Simulation summary

Crystal & Case & Functional & Scandium–oxygen separation along the bond to the leaving group [Å] \\
\hline
the intermediate in the aqueous cleavage of the Sc-O bond of Sc(OH)F(H2O)-OSc(OH)2(H2O) (a cluster model of Sc2O3) by HF & 3 further explicit waters, etchant at 1 mol/L, a path on which the metal first binds the new group; at this point: with the bond whole and a new group other than water on the metal & B3LYP-D4/C-PCM & 2.137 \\